First-principles data

crystal; system; functional; remark; result
diamond (carbon); substitutional S adjacent to substitutional S, charge -1, spin 1/2, about Cs symmetry, nucleus: C with 4 C at 1.43 to 1.60 Å and 1 S at 2.08 Å, 2.08 Å from the atom with the most spin; r2SCAN on HSE06 geometries; in a test radical the isotropic part was over 25% off the all-electron value; "isotropic ¹³C hyperfine coupling constant 45.2 MHz; dipolar ¹³C hyperfine coupling constant T (A∥ = a_iso + 2T) 0.86 MHz"
4H-silicon carbide; Cl atom occupying a C lattice site adjacent to a P atom occupying a C lattice site, 4H polytype, charge -1, spin 1/2, on the hexagonal site of C and the quasi-cubic site of C, about C1 symmetry, nucleus: C with 4 Si at 1.87 to 1.89 Å, 4.42 Å from the atom with the most spin; PBEsol on HSE06 geometries; probably depends on the cell's size; "isotropic ¹³C hyperfine coupling constant 21.8 MHz; dipolar ¹³C hyperfine coupling constant T (A∥ = a_iso + 2T) 1.19 MHz; atomic spin population (Voronoi partitioning) 0.013 electrons"